Calculated properties

[r2SCAN+rVV10] hydroxylated m-ZrO₂(-111) (2.3 terminal OH, 2.3 bridging OH and 2.3 H₂O per nm²), reaction O-H* + ZnEt2 → O-ZnEt* + C2H6 (first ligand exchange), 1.33 nm² cell (remark: other bonds change too): length of the new Zn-O bond in the product = 1.87 Å